r2SCAN+U gives Ac3CoMn2O9 (P-3m1) a density of states at the Fermi energy including spin-orbit interaction of 0.10 per eV per atom.
DFT (r2SCAN) gives Nb3WIr4 (Pmmm) a density of states at the Fermi energy including spin-orbit interaction of 0.69 per eV per atom and a cohesive energy including spin-orbit coupling of 7.04 eV atom⁻¹.